Computed values

V_O + 2 H near the a-Al$_{2}$O$_{3}$/a-InGa$_{3}$Zn$_{2}$O$_{8}$ interface, within non-crystalline Al$_{2}$O$_{3}$, 1.2 Å from interface no. 1 by hybrid DFT (HSE06) (remark: one site in one model; shallow levels aren't counted; the passivant doesn't stay bonded at the defect; includes a wider rearrangement of the stack; its depth differs with its charge) -> preferred charge state for a Fermi level at the valence band top of amorphous InGa$_{3}$Zn$_{2}$O$_{8}$ 4 e, stable charge state with the Fermi level at the conduction band minimum of a-InGa$_{3}$Zn$_{2}$O$_{8}$ 2 e
an O vacancy with added N near the interface of amorphous HfO2 on amorphous InGa3Zn2O8, 2.0 Å into the amorphous HfO2 from interface 1 by hybrid DFT (HSE06) (remark: one site in one model; shallow levels aren't counted; includes a wider rearrangement of the stack) -> preferred charge state for a Fermi level at the valence band top of amorphous InGa$_{3}$Zn$_{2}$O$_{8}$ 4 e, stable charge state with the Fermi level at the conduction band minimum of a-InGa$_{3}$Zn$_{2}$O$_{8}$ -1 e